Simulation summary

formula; space group; method; result; experimental value
ScNbO4; Cmmm; r²SCAN; electron effective mass 1.00 electron masses; -
LiBi3O4Br2; Amm2, No. 38; r²SCAN; "hole mass (along b) 1.1 m_e; hole mass (along a) 2.4 m_e; hole mass (along c) 3.8 m_e"; -
Ba2CoTaO6; I4/mmm, No. 139; r²SCAN+U; "field gradient Vzz (Ba) -1.07 ×10²¹ V/m²; field gradient's asymmetry (Ba) 0.00; quadrupole coupling size (Ba) 6.12 MHz; highest NQR line (Ba) 3.06 MHz; field gradient Vzz (Co) 11.9 ×10²¹ V/m²; field gradient's asymmetry (Co) 0.00"; -
TlSrPS4; Pnma, No. 62; r²SCAN+rVV10 shifted to the HSE06 gap; "refractive index at long wavelengths 2.30; electronic permittivity 5.29; refractive index at 589 nm 2.41; birefringence at long wavelengths 0.081; birefringence at 589 nm 0.102; Abbe number 16"; -
YCu11Si; C2/m, No. 12; r²SCAN; "width of hyperbolic range 0.00 eV; mean interband ε2 from 800 to 2500 nm 55"; -
Ni3Ti(PO4)4; Pm, No. 6; r²SCAN+U; "plasma frequency 0.58 eV; rms Fermi velocity 1.39 ×10⁵ m/s; resistivity times mean free path 224 ×10⁻¹⁶ Ω m²; lowest plasma frequency 0.31 eV; highest plasma frequency 0.85 eV; resistivity times mean free path along best axis 111 ×10⁻¹⁶ Ω m²"; -
ordered In0.5Ga0.5; C2/m, No. 12; r²SCAN; resistivity times mean free path along worst axis 9.22 ×10⁻¹⁶ Ω m²; -
BaRhPt; Imma, No. 74; r²SCAN; volume 20.6 Å³ per atom; -
Ac2NbVO6; R-3; HSE; computed least direct gap 1.90 eV; -
Sc6PdIn3; P21/m; r²SCAN; "electrons per atom (filled shells, Sc 3d) 1.8; band centre from the Fermi level (filled shells, Sc 3d) -1.41 eV; electrons per atom (filled shells, Pd 4d) 9.2; band centre from the Fermi level (filled shells, Pd 4d) -3.56 eV; electrons per atom (filled shells, In 5s) 1.2; band centre from the Fermi level (filled shells, In 5s) -5.86 eV"; -
Li2Ta3N5; C2/m; r²SCAN; "nearest neighbours (Ta–N) 2.06 Å; nearest neighbours (Li–N) 2.09 Å"; -
YSc3Ag4; P4/mmm, No. 123; r²SCAN; "field gradient Vzz (Y) -3.45 ×10²¹ V/m²; field gradient's asymmetry (Y) 0.00"; -
Ni2GeS3; Cc; HSE; computed band gap 0.48 eV; -
K3Fe(CN)6; P21/c, No. 14; r²SCAN; "Neel temperature 0.53 K; mean field temperature 0.86 K; Curie Weiss temperature -0.50 K; magnon bandwidth 0.54 meV; fastest magnon speed 0.34 km/s; slowest magnon speed 0.10 km/s"; K3Fe(CN)6 (phase not stated): Néel temperature 0.129 K (3-d ordering of chain compound), Curie-Weiss temperature -57 K
C6H12CaMnO12; C2/c, No. 15; r²SCAN+U+rVV10; "shear modulus 14.3 GPa; Young's modulus 37.4 GPa; Poisson ratio 0.31; density 2.11 g/cm³; hydrostatic bulk modulus 29.5 GPa; universal anisotropy index 1.9"; -
Ag6Au2Sb; Immm, No. 71; r²SCAN; "unscreened plasma energy of free electrons 5.75 eV; least unscreened plasma energy over polarisations 5.07 eV; plasmonic quality −ε1/ε2 at 633 nm 1.3; sunlight absorbed by an opaque piece 26 %; daylight through a 10 nm film 30 %; width of hyperbolic range 0.00 eV"; -